DFT results

We ran r2SCAN+rVV10 on a (110)-oriented surface of tetragonal WFePt2 (P4/mmm, tetragonal) (5.8 Å film) and found that its magnetic moment per atom is 0.8 μB/atom.
When a neutral vacant ruthenium site (VRu) in cubic Ta2NbRu (Fm-3m, cubic) (32-atom cell) is calculated with r2SCAN, the DOS within ~0.4 eV of EF is 0.772 states/eV per atom.
When CaPt2Ga2 (P4/nmm) is calculated with PBEsol, the atomic volume is 18 Å³ per atom.
When monoclinic Y2ScAlO6 (P2_1/c, monoclinic) is calculated with HSE12, the calculated Eg^dir is 7.058 eV.
When a (110)-oriented surface of tetragonal Ti4CO (I4_1md, tetragonal) (7.4 Å film) is calculated with LDA, the work function is 2.7 eV.
When a thin (100)-oriented layer of TiAu (about 14 Å thick, with Cu for the outermost Au) is calculated with HSE06, the magnetic moment per atom is 0.7 μB/atom.
When a (100)-oriented surface of tetragonal Nb6WRh (I4/mmm, tetragonal) (11.4 Å film) is calculated with r2SCAN+SOC, the DOS within ~0.2 eV of EF is 0.961 states/eV per atom.
When a (110)-oriented surface of tetragonal Ta5Mo (P4/mmm, tetragonal) (9.2 Å film) is calculated with HSE06 (remark: doubtful: it includes the strain energy of another functional's geometry), the surface formation energy is 2.7 J/m^2.
When carbon at the phosphorus position (CP) (next to 1 Ga and 3 In) in orthorhombic InGa2P3 (Pmn2_1, orthorhombic) (1 in 12) is calculated with OFR2, the substitution energy is 2.6 eV.
We ran LDA on a two-dimensional (2D) nanosheet of rhombohedral Bi2Se2Te (R3m, rhombohedral) (2 layers) (remark: doubtful) and found that its CBM depth below vacuum is 4.6 eV.
When Fe6Ga (R-3m) is calculated with PBEsol, the transverse wave speed cT in a polycrystalline solid is 3.111 km s⁻¹ and the elastic Debye temperature θD is 461.2 K.
When cubic Nb15In (Pm-3m, cubic) is calculated with HSE06, the DOS within ~0.4 eV of EF is 0.882 states/eV per atom.
We ran MS1 on a (100)-oriented surface of orthorhombic CuZn3Ga (Cmcm, orthorhombic) (4.3 Å film) and found that its DOS within ~0.2 eV of EF is 0.387 states/eV per atom.
We ran r2SCAN on a (100)-oriented surface of tetragonal thallium monosulfide (I4/mcm, tetragonal) (7.7 Å film) and found that its ionization potential is 6.0 eV.
We ran HSE06 on tetragonal ordered ZrRhSb0.5As0.5 (P-4m2, tetragonal) and found that its K0 is 159 GPa.
When a sheet of Pb4O2SBr2 (C2/m) (1 layer) is calculated with vdW-DF-cx, the electron band mass is 0.33 m0.